crystal & system & functional & remark & a-axis lattice constant [Å] \\
\hline
rock salt AlN with Mg on 16.7% of the cation sites and Ta on 8.33% of the cation sites & stress-free, one quasi-random Al36Mg8Ta4N48 cell & r2SCAN+rVV10 & not checked against measurements & 4.127 \\